Q: What does r²SCAN+rVV10 give for CsCrP2Se4S3 (No. 5)?
A: The average net Bader charge per Cs atom is 0.84 e, the average net Bader charge per Cr atom is 1.32 e, the average net Bader charge per P atom is 0.98 e, the average net Bader charge per Se atom is -0.46 e and the average net Bader charge per S atom is -0.76 e.

Q: What does r²SCAN give for Ca2ZnWO6 (C2/m)?
A: The average net Bader charge per Ca atom is 1.62 e, the average net Bader charge per Zn atom is 1.41 e, the average net Bader charge per W atom is 3.12 e and the average net Bader charge per O atom is -1.30 e.